{"compound": "W3Mo2S5Se5", "space_group": "Cm", "system": "two-dimensional crystal, 1L", "method": "r2SCAN+D3(BJ)-ATM", "average electron effective mass [m₀]": 0.41}
{"compound": "CdSnSCl2", "space_group": "Cmcm", "method": "r2SCAN+rVV10", "remark": "doubtful", "average electron effective mass [m₀]": 0.75}
{"compound": "InGa2P2Sb", "space_group": "Cm", "method": "r²SCAN", "average electron effective mass [m₀]": 0.10}
{"compound": "Ta2Pt2AlIn", "space_group": "P-4m2", "method": "PBEsol", "average electron effective mass [m₀]": 0.19}
{"compound": "Y16Sc3Al5O36", "space_group": "P1", "method": "LDA", "average electron effective mass [m₀]": 0.61}
{"compound": "CsKRb2Ca4As4", "space_group": "I4mm", "method": "r2SCAN+rVV10", "average electron effective mass [m₀]": 0.26}
{"compound": "K5AuO2Te", "space_group": "P4/mmm", "method": "OFR2", "average electron effective mass [m₀]": 0.94}
{"compound": "Mg3SnSe4", "space_group": "I-42m", "method": "MS0", "remark": "doubtful", "average electron effective mass [m₀]": 0.59}
{"compound": "Zn6S5Te", "space_group": "C2", "method": "vdW-DF3-opt2", "average electron effective mass [m₀]": 0.14}
{"compound": "SrCa2O3", "space_group": "P-3m1", "method": "PBEsol", "average electron effective mass [m₀]": 0.53}
{"compound": "KHBr2", "space_group": "P63/mmc", "method": "PBEsol", "average electron effective mass [m₀]": 0.43}
{"compound": "Be2SnSiAs4", "space_group": "I-4", "method": "MS1", "average electron effective mass [m₀]": 0.31}
{"compound": "CsRb3Pd2H8", "space_group": "P-4", "method": "WC", "average electron effective mass [m₀]": 1.05}
{"compound": "CoI3", "space_group": "C2/m", "system": "two-dimensional crystal, layer count 3", "method": "rVV10", "remark": "doubtful", "average electron effective mass [m₀]": 2.38}
{"compound": "GaAl3AsPSb2", "space_group": "Cm", "method": "MS2", "remark": "doubtful", "average electron effective mass [m₀]": 0.31}
{"compound": "W2SeTe3", "space_group": "P2/m", "system": "two-dimensional crystal, 1L", "method": "r²SCAN", "average electron effective mass [m₀]": 0.35}